r2SCAN meta-GGA run on Sc2InAl3N6 in P-3m1 finished: atomic volume = 10 Å³/atom
HSE06 hybrid DFT run on VCu in Pm-3m, on the lattice of VRu (remark: without LO-TO splitting) finished: top zone-centre optical mode = 202 cm⁻¹
r2SCAN meta-GGA run on SnPbAuI₇ in P1, No. 1 (remark: doubtful) finished: relative permittivity εr (electronic contribution, averaged over directions) = 7.137, long-wavelength refractive index n∞ averaged over polarisation directions = 2.671
r2SCAN meta-GGA run on Al₃NiPt₄ in I4/mmm, No. 139 finished: formation energy per atom = -0.9 eV per atom
HSE06 hybrid DFT run on BaB2SiSe6 in P1 finished: lowest optical-branch frequency at the BZ center (negative for an imaginary mode) = 59.13 cm⁻¹
GGA-PBEsol run on Hf₂ZrCN₂ in I4mm, No. 107 (remark: without LO-TO splitting) finished: top zone-centre optical mode = 571 cm⁻¹
DFT-LDA run on LiBa₂AgSb₂ in P-6m2, No. 187 finished: formation energy per atom = -0.9 eV per atom
r2SCAN meta-GGA run on chalcopyrite MgSiAs₂, sheared by +1.8% between the [001] and [100] axes finished: lowest optical-branch frequency at the BZ center (negative for an imaginary mode) = 85.84 cm⁻¹, relative permittivity εr (electronic contribution, averaged over directions) = 8.704, long-wavelength refractive index n∞ averaged over polarisation directions = 2.950
OFR2 run on half-Heusler ScRhTe finished: atomic volume = 20 Å³/atom
SevenNet-0 (machine-learned potential) run on YRhCuZn in F-43m, No. 216 finished: speed of sound (longitudinal, polycrystalline) = 3.787 km/s, transverse elastic wave velocity in the polycrystal = 1.123 km/s, elastic Debye temperature θD = 148.4 K
HISS+SOC run on MgP₂O₆ in C2/m, No. 12, lattice parameters set to MgAs₂O₆ values finished: calculated smallest direct gap = 7.848 eV
r2SCAN meta-GGA run on MoW2Rh5 in Amm2 finished: formation energy per atom = -0.2 eV per atom
GGA-PBEsol run on NbSi4C5 in I-4 finished: near-Fermi-level density of states (DOS, window half-width ≈ 0.2 eV) = 0.346 states/eV per atom, G_VRH = 97.90 GPa, E_Hill = 253.9 GPa, elastic stiffness c11 = 302.0 GPa, elastic stiffness c12 = 150.8 GPa, elastic stiffness c13 = 163.7 GPa
GGA-PBEsol run on BaGaH₅ in F-43m, No. 216 finished: calculated band gap = 2.5 eV
HSE06 hybrid DFT run on NaLi2VS2Se2 in Cmm2 (remark: doubtful: it includes the strain energy of another functional's geometry) finished: ΔE_mix vs. Cmm2 Li₃VS₂Se₂ and Cmm2 Na₃VS₂Se₂ = -4.059 meV atom⁻¹
MACE-MPA-0 (machine-learned potential) run on InGa₅As₆ in P31m, No. 157, under uniaxial strain of +3% in the [11-20] direction, other dimensions fixed finished: lowest optical-branch frequency at the BZ center (negative for an imaginary mode) = 54.56 cm⁻¹